Formula, Method, Remark, Result
cubic LuS (100)/tetragonal Zr2Si (101) interface, r²SCAN+rVV10, -, work of separation 1.87 J/m²; shortest distance across 2.59 Å; contact potential -0.90 eV
tetragonal CuGaSe2 (103)/orthorhombic Ag2O3 (010) interface, r²SCAN+rVV10, -, work of separation 2.88 J/m²; shortest distance across 1.70 Å; interface dipole -0.52 eV
Re(0001) on ZrSiO4(101) (zircon structure), r²SCAN+rVV10, this method failed a lab check: a work of adhesion's change between two substrates, work of separation 1.25 J/m²; work of adhesion (at most twice the metal's surface energy) 1.25 J/m²; contact angle 128 degrees
tetragonal PrOI (001)/cubic RuTe2 (100) interface, r²SCAN+rVV10, -, work of separation 0.22 J/m²; shortest distance across 3.89 Å; interface dipole -0.14 eV
cubic CdSe (100)/cubic LaP (100) interface, r²SCAN+rVV10, -, work of separation 0.97 J/m²; shortest distance across 2.57 Å; interface dipole 0.88 eV
Mg (0001) bonded to Ta-terminated TaN (0001) (ε-TaN structure), r²SCAN+rVV10, this method failed its lab check, work of separation 3.28 J/m²; work of adhesion (at most twice the metal's surface energy) 1.33 J/m²; contact angle 0 degrees
cubic SrSe (100)/rhombohedral RbTmO2 (0001) interface, r²SCAN+rVV10, -, work of separation 0.15 J/m²; shortest distance across 3.73 Å; interface dipole 0.40 eV
tetragonal Y2BiO2 (101)/trigonal MgAl2C2 (0001) interface, r²SCAN+rVV10, this method failed a lab check: work of separation, work of separation 0.98 J/m²
tetragonal Ta3B2 (111)/monoclinic HgCdO2 (11-1) interface, r²SCAN+rVV10, this method failed a lab check: work of separation, work of separation 4.48 J/m²
Sr (111) bonded to Al-terminated V2AlC (0001) (211 MAX structure), r²SCAN+rVV10, -, work of separation 1.50 J/m²; work of adhesion (at most twice the metal's surface energy) 0.86 J/m²; contact angle 0 degrees; spacing 2.82 Å
P6/mmm YB2(10-11) on P63/mmc C(0001), r²SCAN+rVV10, -, work of separation 0.62 J/m²; shortest distance across 1.79 Å; contact potential -0.94 eV
orthorhombic Si2N2O (110)/InSe (0001) (P-6m2) interface, r²SCAN+rVV10, -, work of separation 0.43 J/m²; shortest distance across 2.51 Å; interface dipole 1.30 eV